Computed values

a free-standing (100) film of 6 cation layers cut from polar orthorhombic (Pca21) HfO2, polar axis c, with 2 × (O replaced by 2 F) on each face per 25 Å² cell by r2SCAN+rVV10 (remark: not checked against measurements) -> surface energy (mean of both faces, relative to the crystal and free HF and H2O at 0 K) -1.1 J/m², energy with respect to the bulk monoclinic (P21/c) phase and isolated HF and H<sub>2</sub>O molecules at 0 K -238.9 meV per cation, parent-crystal ΔE vs. bulk monoclinic (P21/c) 44.8 meV per cation, reaction energy ΔE<sub>r</sub> of the pristine film with HF, releasing H<sub>2</sub>O, per O replaced by 2 F (negative if favourable) -2.417 eV, vacuum-level difference ΔE<sub>vac</sub> between the two sides (absolute value) 0.00 eV, ΔIP vs. bare film (bulk VBM reference, mean of both surfaces) 1.42 eV